DFT results

We ran harmonic transition-state theory on r2SCAN+rVV10//rev-vdW-DF2 on CHCCH(ads) → CHC(ads) + CH(ads) on Rh(111) (remark: the same calculation in rev-vdW-DF2 missed its lab check on barriers; the slab's lower magnetic state isn't used) and found that its lg(k_fwd/s⁻¹) at 200 °C is 0.7, its lg(k_fwd/s⁻¹) at 300 °C is 2.9, its lg(k_fwd/s⁻¹) at 400 °C is 4.5 and its log10 of the reverse rate constant in s⁻¹ at 300 °C, per site at unit coverages is 1.0. We ran harmonic transition-state theory on r2SCAN+rVV10//rev-vdW-DF2 on AlH(CH₃)₂I* → AlH(CH₃)₂* + I* on the Al-terminated θ-CuAl₂(001) surface (remark: the same calculation in rev-vdW-DF2 missed its lab check on barriers) and found that its lg(k_fwd/s⁻¹) at 200 °C is 13.0, its lg(k_fwd/s⁻¹) at 300 °C is 13.1, its lg(k_fwd/s⁻¹) at 400 °C is 13.0 and its log10 of the reverse rate constant in s⁻¹ at 300 °C, per site at unit coverages is 10.9. When the reaction W(N(CH3)2)2* → W(CH3NCH2)(N(CH3)2)* + H* on Si-terminated tetragonal WSi2(112) is calculated with harmonic transition-state theory on rev-vdW-DF2 (remark: this method missed its lab check on barriers), the lg(k_fwd/s⁻¹) at 200 °C is 5.9, the lg(k_fwd/s⁻¹) at 300 °C is 7.3, the lg(k_fwd/s⁻¹) at 400 °C is 8.2 and the log10 of the reverse rate constant in s⁻¹ at 300 °C, per site at unit coverages is 3.3. We ran harmonic transition-state theory on rev-vdW-DF2 on SiH₂N(CH₃)₂* dissociation into SiHN(CH₃)₂* and H* on the Si-terminated C49-TiSi₂(021) surface (a < c < b) (remark: this method missed its lab check on barriers) and found that its lg(k_fwd/s⁻¹) at 200 °C is 10.0, its lg(k_fwd/s⁻¹) at 300 °C is 10.6, its lg(k_fwd/s⁻¹) at 400 °C is 11.0 and its log10 of the reverse rate constant in s⁻¹ at 300 °C, per site at unit coverages is 7.0. We ran harmonic transition-state theory on rev-vdW-DF2 on the reaction Al(CH3)2ClI* → Al(CH3)2Cl* + I* on Al-terminated Al3Ti(110) (remark: this method missed its lab check on barriers) and found that its lg(k_fwd/s⁻¹) at 200 °C is 7.7, its lg(k_fwd/s⁻¹) at 300 °C is 8.6 and its lg(k_fwd/s⁻¹) at 400 °C is 9.2. When the CH₃C(C)NC* fragmentation step giving CH₃CC* + CN* on a CoAl(110) slab with an Al/Co mixed termination is calculated with harmonic transition-state theory on r2SCAN+rVV10//rev-vdW-DF2 (remark: the same calculation in rev-vdW-DF2 missed its lab check on barriers; the energy of spin polarization is rev-vdW-DF2's; the program warned about an electronic state; the slab's lower magnetic state isn't used), the lg(k_fwd/s⁻¹) at 200 °C is 6.5, the lg(k_fwd/s⁻¹) at 300 °C is 7.6 and the lg(k_fwd/s⁻¹) at 400 °C is 8.4. When the reaction Al(N(CH3)2)(C2H5)2* → Al(N(CH3)2)(C2H5)* + C2H5* on Al-terminated Al3Ta(110) is calculated with harmonic transition-state theory on optB88-vdW//rev-vdW-DF2 (remark: the same calculation in rev-vdW-DF2 missed its lab check on barriers; no saddle was found on the path), the lg(k_fwd/s⁻¹) at 200 °C is 12.0, the lg(k_fwd/s⁻¹) at 300 °C is 12.4, the lg(k_fwd/s⁻¹) at 400 °C is 12.7, the log10 of the reverse rate constant in s⁻¹ at 300 °C, per site at unit coverages is 11.3 and the log10 of the reactive sticking coefficient at 300 °C is 0.0. We ran harmonic transition-state theory on rev-vdW-DF2 on the reaction Ni(Cp)* → Ni* + (Cp)* on Al/Ni-terminated NiAl(110) precovered with 2.1 I per nm² (0.94 nm² cell) (remark: this method missed its lab check on clean surfaces' barriers; only an estimate, as no saddle converged) and found that its lg(k_fwd/s⁻¹) at 200 °C is -4.1, its lg(k_fwd/s⁻¹) at 300 °C is -1.1, its lg(k_fwd/s⁻¹) at 400 °C is 0.9 and its log10 of the reverse rate constant in s⁻¹ at 300 °C, per site at unit coverages is 8.1. When the reaction SiH3* → SiH2* + H* on Ru/Si-terminated CsCl-type RuSi(110) is calculated with harmonic transition-state theory on r2SCAN+rVV10//rev-vdW-DF2 (remark: the same calculation in rev-vdW-DF2 missed its lab check on barriers), the lg(k_fwd/s⁻¹) at 200 °C is 6.7, the lg(k_fwd/s⁻¹) at 300 °C is 7.9, the lg(k_fwd/s⁻¹) at 400 °C is 8.8 and the log10 of the reverse rate constant in s⁻¹ at 300 °C, per site at unit coverages is 10.3. When the reaction CH3NHCCH2* → CH2CNHCH2* + H* on Co(0001) is calculated with harmonic transition-state theory on optB88-vdW//rev-vdW-DF2 (remark: the same calculation in rev-vdW-DF2 missed its lab check on barriers), the lg(k_fwd/s⁻¹) at 200 °C is 4.0, the lg(k_fwd/s⁻¹) at 300 °C is 5.5, the lg(k_fwd/s⁻¹) at 400 °C is 6.6 and the log10 of the reverse rate constant in s⁻¹ at 300 °C, per site at unit coverages is 5.6. We ran harmonic transition-state theory on rev-vdW-DF2 on the reaction SiH3N(C(CH3)(NCH(CH3)2))(CH(CH3)2)* → iPr-amd* + SiH3* on Ni/Si-terminated NiSi(111) (iPr-amd: N,N'-diisopropylacetamidinate) (remark: this method missed its lab check on barriers) and found that its lg(k_fwd/s⁻¹) at 200 °C is 5.2, its lg(k_fwd/s⁻¹) at 300 °C is 6.5, its lg(k_fwd/s⁻¹) at 400 °C is 7.4, its log10 of the reverse rate constant in s⁻¹ at 300 °C, per site at unit coverages is -6.8 and its log10 of the reactive sticking coefficient at 300 °C is -1.9. When the reaction SiCl3N(CH3)2* → N(CH3)2* + SiCl3* on Si-terminated tetragonal MoSi2(112) is calculated with harmonic transition-state theory on optB88-vdW//rev-vdW-DF2 (remark: the same calculation in rev-vdW-DF2 missed its lab check on barriers; a lower path, on which other bonds change too, may exist; only an estimate, as no saddle converged), the lg(k_fwd/s⁻¹) at 200 °C is 2.9, the lg(k_fwd/s⁻¹) at 300 °C is 4.8, the lg(k_fwd/s⁻¹) at 400 °C is 6.1, the log10 of the reverse rate constant in s⁻¹ at 300 °C, per site at unit coverages is -4.6 and the log10 of the reactive sticking coefficient at 300 °C is -5.1. When the surface reaction CHCHCCH* + O* ⟶ CHCCHC* + OH* on the Ru(101̄1) slab is calculated with harmonic transition-state theory on optB88-vdW//rev-vdW-DF2 (remark: the same calculation in rev-vdW-DF2 missed its lab check on barriers), the log10 of the forward rate constant in s⁻¹ at 200 °C, per site at unit coverages is -1.0, the log10 of the forward rate constant in s⁻¹ at 300 °C, per site at unit coverages is 1.5, the log10 of the forward rate constant in s⁻¹ at 400 °C, per site at unit coverages is 3.2 and the log10 of the reverse rate constant in s⁻¹ at 300 °C, per site at unit coverages is 4.1. We ran harmonic transition-state theory on optB88-vdW//rev-vdW-DF2 on the surface reaction ZnF(ads) + H(ads) → Zn(ads) + HF(ads) on Ir(111) (remark: the same calculation in rev-vdW-DF2 missed its lab check on barriers; the saddle is only one stage's, and another may be higher; DFT didn't follow the whole path) and found that its log10 of the forward rate constant in s⁻¹ at 200 °C, per site at unit coverages is 4.2, its log10 of the forward rate constant in s⁻¹ at 300 °C, per site at unit coverages is 5.7, its log10 of the forward rate constant in s⁻¹ at 400 °C, per site at unit coverages is 6.6 and its log10 of the reverse rate constant in s⁻¹ at 300 °C, per site at unit coverages is 12.7. When the reaction CH3CHCHC(CH3)O* → CH3CCHC(CH3)O* + H* on Al-terminated RuAl(100) is calculated with harmonic transition-state theory on optB88-vdW//rev-vdW-DF2 (remark: the same calculation in rev-vdW-DF2 missed its lab check on barriers), the lg(k_fwd/s⁻¹) at 200 °C is 0.8, the lg(k_fwd/s⁻¹) at 300 °C is 3.0, the lg(k_fwd/s⁻¹) at 400 °C is 4.6, the log10 of the reverse rate constant in s⁻¹ at 300 °C, per site at unit coverages is 9.2 and the log10 of the reactive sticking coefficient at 300 °C is 0.0. When Ta(CH₃)₃Cl₂(a) → Ta(CH₃)₃Cl(a) + Cl(a) on the Si-terminated (101̄2) face of TaSi₂ is calculated with harmonic transition-state theory on optB88-vdW//rev-vdW-DF2 (remark: the same calculation in rev-vdW-DF2 missed its lab check on barriers), the lg(k_fwd/s⁻¹) at 200 °C is 10.5, the lg(k_fwd/s⁻¹) at 300 °C is 10.9, the lg(k_fwd/s⁻¹) at 400 °C is 11.3, the log10 of the reverse rate constant in s⁻¹ at 300 °C, per site at unit coverages is 7.6 and the log10 of the reactive sticking coefficient at 300 °C is -1.8. We ran harmonic transition-state theory on RPBE//rev-vdW-DF2 on the surface reaction CHCHCHCCHO* + O* ⟶ CHCHCHCCO* + OH* on the Cu(111) slab and found that its log10 of the forward rate constant in s⁻¹ at 200 °C, per site at unit coverages is -1.1, its log10 of the forward rate constant in s⁻¹ at 300 °C, per site at unit coverages is 1.5, its log10 of the forward rate constant in s⁻¹ at 400 °C, per site at unit coverages is 3.3 and its log10 of the reverse rate constant in s⁻¹ at 300 °C, per site at unit coverages is -0.6. When the elementary step SiCl₃N(CH₃)₂* + * → N(CH₃)₂* + SiCl₃* on Si-terminated NiSi₂(111) is calculated with harmonic transition-state theory on r2SCAN+rVV10//rev-vdW-DF2 (remark: the same calculation in rev-vdW-DF2 missed its lab check on barriers; only an estimate, as no saddle converged; further bonds break past the saddle), the lg(k_fwd/s⁻¹) at 200 °C is 3.2, the lg(k_fwd/s⁻¹) at 300 °C is 4.5, the lg(k_fwd/s⁻¹) at 400 °C is 5.5, the log10 of the reverse rate constant in s⁻¹ at 300 °C, per site at unit coverages is -3.4 and the log10 of the reactive sticking coefficient at 300 °C is -7.9. When the reaction Ni(cyclo[CCHCHCHCH])(CH2CHCH2)* → Ni(CH2CHCH2)* + cyclo[CCHCHCHCH]* on Ni-terminated δ-Ni2Si(100) (axes b < a < c) is calculated with harmonic transition-state theory on optB88-vdW//rev-vdW-DF2 (remark: the same calculation in rev-vdW-DF2 missed its lab check on barriers), the lg(k_fwd/s⁻¹) at 200 °C is 7.3, the lg(k_fwd/s⁻¹) at 300 °C is 8.3, the lg(k_fwd/s⁻¹) at 400 °C is 9.0 and the log10 of the reverse rate constant in s⁻¹ at 300 °C, per site at unit coverages is 12.6. When CH₂(a) → CH(a) + H(a) on the Pt(111) facet is calculated with harmonic transition-state theory on RPBE//rev-vdW-DF2, the lg(k_fwd/s⁻¹) at 200 °C is 11.2, the lg(k_fwd/s⁻¹) at 300 °C is 11.5, the lg(k_fwd/s⁻¹) at 400 °C is 11.7 and the log10 of the reverse rate constant in s⁻¹ at 300 °C, per site at unit coverages is 5.8. We ran harmonic transition-state theory on optB88-vdW//rev-vdW-DF2 on CNH₂* dissociation into NH₂* and C* on the Si-terminated IrSi(011) surface (lattice parameters b < a < c) (remark: the same calculation in rev-vdW-DF2 missed its lab check on barriers) and found that its lg(k_fwd/s⁻¹) at 200 °C is -0.2, its lg(k_fwd/s⁻¹) at 300 °C is 2.1, its lg(k_fwd/s⁻¹) at 400 °C is 3.6 and its log10 of the reverse rate constant in s⁻¹ at 300 °C, per site at unit coverages is 6.1. When the surface dissociation step Al(C₂H₅)F₂* + * → Al(C₂H₅)F* + F* on Al/Ir-terminated IrAl(110) is calculated with harmonic transition-state theory on rev-vdW-DF2 (remark: this method missed its lab check on barriers), the lg(k_fwd/s⁻¹) at 200 °C is 5.8, the lg(k_fwd/s⁻¹) at 300 °C is 7.1, the lg(k_fwd/s⁻¹) at 400 °C is 8.0, the log10 of the reverse rate constant in s⁻¹ at 300 °C, per site at unit coverages is 12.2 and the log10 of the reactive sticking coefficient at 300 °C is 0.0. When the cleavage of one H atom from adsorbed CH₃CH₂CH₂C to form CH₃CH₂CHC* and H* on the Sc/Si termination of ScSi(010) (axes chosen so that c < a < b) is calculated with harmonic transition-state theory on r2SCAN+rVV10//rev-vdW-DF2 (remark: the same calculation in rev-vdW-DF2 missed its lab check on barriers; the program warned about an electronic state), the lg(k_fwd/s⁻¹) at 200 °C is 6.7, the lg(k_fwd/s⁻¹) at 300 °C is 7.8, the lg(k_fwd/s⁻¹) at 400 °C is 8.6 and the log10 of the reverse rate constant in s⁻¹ at 300 °C, per site at unit coverages is 5.4. When the surface reaction MoO(OH)* + H* ⟶ MoO* + H₂O* on the Mo(321) slab is calculated with harmonic transition-state theory on r2SCAN+rVV10//rev-vdW-DF2 (remark: the same calculation in rev-vdW-DF2 missed its lab check on barriers; only an estimate, as no saddle converged), the log10 of the forward rate constant in s⁻¹ at 200 °C, per site at unit coverages is -3.2, the log10 of the forward rate constant in s⁻¹ at 300 °C, per site at unit coverages is -0.3, the log10 of the forward rate constant in s⁻¹ at 400 °C, per site at unit coverages is 1.6 and the log10 of the reverse rate constant in s⁻¹ at 300 °C, per site at unit coverages is 11.3.